Ra2LaMoO6 (C2/m) | HSE06 | calculated least direct gap 1.15 eV | density 7.96 g/cm³ | energy above competing phases -9 meV/atom